Compound	Space group	Method	Calculated E_gap [eV]
Co3Ga	I4/mmm	HSE06	0.00